A sulfur atom occupying an oxygen lattice site (S(O)) (next to 1 Hf and 2 V) in TiHfV4O10 (space group Amm2) (1 out of 30) was studied in r2SCAN, where its total magnetic moment per cell equals 24 μB and its max. atomic spin moment ms equals 1.632 μB.
Al2MoTi3 (space group Cmmm) was studied in r2SCAN, where its lattice parameter along the a axis equals 4.528 angstrom, its unit-cell edge length b equals 13.58 angstrom, its cell parameter along the c axis equals 6.239 angstrom, its volumetric mass density equals 5.082 g/cm3, its average nearest-neighbor distance equals 2.711 angstrom and its average distance between Al and its 8 nearest neighbours equals 2.773 angstrom.
BiAlMg2O6 (space group R3) was studied in RS-DDH, where its theoretical E_LUMO − E_HOMO equals 3.688 eV.
Within MN12-SX, the neutral sulfur vacancy (V(S)) (site 1 of 7) in Mo4S7Te (space group P3m1) (supercell size: 36 atoms) is found to have a theoretical widest gap in the density of states around EF of 0.353 eV and a theoretical E_LUMO − E_HOMO of 0.353 eV.
Within r²SCAN+rVV10, neutral magnesium on the gold site (Mg(Au)) (site 3 of 3) in Au4MgSr2Ge3 (space group P-4m2) (vs. pure elements, 30 atoms/cell) is found to have an E_form of 1.41 eV.
Within r²SCAN+D3(BJ), V4Se7S (space group P3m1) is found to have a N(E) within ~0.4 eV of EF of 0.479 states/eV per atom, a spin polarization P close to the Fermi level of 71.11 % and a max. atomic spin moment ms of 1.397 μB.
Within r2SCAN, Sn2VNbS6Se2 (space group Cm) is found to have a magnetization M of 0.17 μB/atom.
Within HSE06, the (100) surface of MgZnSe2 (space group Pmn21) (6.1 Å film) is found to have a surface energy γ of 0.45 J m-2.
Within vdW-DF-cx, a (101) slab of CuCsF3 (space group P4/mbm) (film 11.7 angstroms in thickness) (remark: doubtful: it includes the strain energy of another functional's geometry) is found to have a surface energy γ of 0.57 J m-2.
Tl2FrCl3 (space group I4/mmm) was studied in HSE06, where its theoretical energy band gap equals 4.14 eV.
Ni11YSi (space group C2/m) was studied in PBEsol, where its N(E) within ~0.4 eV of EF equals 1.540 states/eV per atom, its spin polarization P close to the Fermi level equals -13.43 % and its max. atomic spin moment ms equals 0.186 μB.
Within HSE06, a (10-10) slab of NiMg (space group P63/mmc) (film 8.6 angstroms in thickness) is found to have a N(E) within ~0.2 eV of EF of 0.424 states/eV per atom.